Calculated properties

r2SCAN predicts that a Si dangling bond (backed by two O and one Si) with added F near the interface of SiO2 on Si0.75Ge0.25(110) strained to Si (1.4 Å into the a-SiO2 from interface 1) (remark: one site in one model; the site was built around H, so may be tight; a lower structure may be missing; not checked against measurements) has a binding energy (positive if bound) relative to interstitial F 9.5 Å into the Si0.75Ge0.25 (Fermi level at the VBM of Si0.75Ge0.25) of 3.72 eV, a binding energy (positive if bound) relative to interstitial F 9.5 Å into the Si0.75Ge0.25 (Fermi level at mid-gap of Si0.75Ge0.25) of 4.05 eV and a binding energy (positive if bound) relative to interstitial F 9.5 Å into the Si0.75Ge0.25 (Fermi level at the CBM of Si0.75Ge0.25) of 3.85 eV.